Simulation summary

Formula	Space group	Case	Functional	Remark	Magnetic moment per atom [μ_B/atom]
Pb4Fe3O8Cl	P4/mmm	at 3 GPa	PBEsol	-	0.69
Cr2CdC	R3m	-	r2SCAN	-	0.86
tetragonal Ni9Co2Fe	P4/mmm, #123	under 4 GPa pressure	HSE06	doubtful: the cells may be in different spin or electronic states, so their differences needn't come from the stated change	1.17
orthorhombic AlNi6Co5	Immm, #71	-	HSE03	-	1.12
FeB2	P6/mmm	on the lattice of TaB2	PBEsol	-	0.98
rhombohedral PuO	R-3m, #166	+0.8% [1-100] uniaxial strain	PBEsol+SOC	-	0.00
tetragonal LiNi5P	P4/mmm, #123	+3% [110] uniaxial strain	LDA	-	0.00
monoclinic CrCsAs2S7	C2, #5	-	HISS	not the ground state	0.27
SrNi3O4	P4/mmm	-	PBEsol	-	0.21
cubic Hg4FeHf	F-43m, #216	-	r2SCAN	-	0.35
Gd2Ni8SiGe	Immm	-	SOGGA	-	1.18
CrNi3	Pmmn	-	PBEsol	-	0.04
triclinic FeAlAg2Cl6I2	P1, #1	spins antiparallel between neighbouring (010) planes	B1WC	-	0.00
trigonal AgNiB2F8	P-3m1, #164	-	optB88-vdW	-	0.10
orthorhombic CoIr5	Amm2, #38	parallel spin alignment	r2SCAN	-	0.48
Pt2Co5Ni3	P3m1	-	BEEF-vdW	-	1.14
rhombohedral Mn6Te5S	R3, #146	-	PBEsol	-	0.00
trigonal PbFe5	P-3m1, #164	FM	PBEsol+SOC	-	1.93
MgMnCu4Zn2	P4/mmm	-	optPBE-vdW	-	0.00
orthorhombic Co6Mn5Ge	Immm, #71	-2% [001] uniaxial strain	r2SCAN	-	1.75
alpha-plutonium disilicide	-	-	optB88-vdW+SOC	not the ground state	1.52
Co2Ir3Al4	Pmmm	spins up-up-down	r2SCAN	-	0.18
monoclinic Au5Cr	Pm, #6	-	HSEsol	-	0.00
ZrMnPt2	Pmmm	+1% biaxial strain in the (001) plane, other dimensions held	PBEsol	not the ground state	0.00